formula	space group	case	theory	remark	result
GeSb2STe3	-	sheet, -1.5% uniaxial strain in its plane, at right angles to a shortest lattice vector	r²SCAN	doubtful: the k-points may have missed a band edge, or a crossing of bands	hole effective mass (harmonic mean over directions) 0.211 m_e
orthorhombic Pb3SeO6	Cmcm, orthorhombic	using the Pb3SO6 cell parameters	rVV10	doubtful	hole effective mass (harmonic mean over directions) 1.724 m_e
trigonal Mg2ZnO3	P-3m1, trigonal	biaxially strained by +2% in the (0001) plane	DFT-LDA	-	hole effective mass (harmonic mean over directions) 1.100 m_e; total energy per atom referenced to zero strain 8.632 meV/atom; ⟨σ∥⟩ (tension positive) 7.408 GPa
trigonal SnPtS2Se2	P-3m1, trigonal	-	WC	doubtful: the gap is so narrow that the bands may be inverted	hole effective mass (harmonic mean over directions) 0.784 m_e
SnGeSi2O8	Immm	-1% uniaxial strain along [100]	LAK	-	hole effective mass (harmonic mean over directions) 1.382 m_e; total energy per atom referenced to zero strain 1.539 meV/atom; uniaxial stress σ (positive in tension) -4.857 GPa
BiScH6	Fm-3m	-	GGA-PBEsol	-	hole effective mass (harmonic mean over directions) 0.494 m_e; GH 14.98 GPa; aggregate Young's modulus Y (VRH) 39.89 GPa; elastic stiffness c11 113.4 GPa; elastic stiffness c12 2.51 GPa
orthorhombic GeSe (germanium monoselenide)	Pnma, orthorhombic	using the GeS cell parameters	rSCAN	doubtful: the gap is so narrow that the bands may be inverted	hole effective mass (harmonic mean over directions) 0.227 m_e
MgZn2S2Se	Imm2	-	GLLB-SC	-	hole effective mass (harmonic mean over directions) 0.544 m_e
Ag2PdBr4	P4/mmm	on the lattice of K2PdBr4	GGA-PBE	doubtful	hole effective mass (harmonic mean over directions) 2.691 m_e
HfSSe	-	two-dimensional (2D) nanosheet, under an in-plane biaxial strain of +0.75%	rSCAN	-	hole effective mass (harmonic mean over directions) 0.230 m_e; total energy per atom referenced to zero strain 1.182 meV/atom; avg. in-plane σ2D (tension > 0) 0.708 N/m
monoclinic Al6P3AsSb2	Pm, monoclinic	-	GGA-PBEsol	-	hole effective mass (harmonic mean over directions) 0.271 m_e
ZrSn2S6	C2/m	-	GLLB-SC	-	hole effective mass (harmonic mean over directions) 1.331 m_e
rhombohedral ordered Sc0.5Al0.5N	R-3m, rhombohedral	-	GGA-PBE	-	hole effective mass (harmonic mean over directions) 0.473 m_e
rhombohedral ordered Sc0.8In0.2N	R-3m, rhombohedral	biaxially strained by +1% in the (0001) plane	WC	-	hole effective mass (harmonic mean over directions) 0.580 m_e
monoclinic MgCdZn2Te4	Cm, monoclinic	(001) biaxial strain, ε∥ = +2.25%, ε⊥ = 0	PBE+D3(BJ)	-	hole effective mass (harmonic mean over directions) 0.237 m_e; total energy per atom referenced to zero strain 9.552 meV/atom; ⟨σ∥⟩ (tension positive) 2.111 GPa
rhombohedral Na3SbSeS3	R3m, rhombohedral	biaxially strained by -0.75% in the (0001) plane	GGA-PBE	-	hole effective mass (harmonic mean over directions) 0.961 m_e; total energy per atom referenced to zero strain 0.296 meV/atom; ⟨σ∥⟩ (tension positive) -0.258 GPa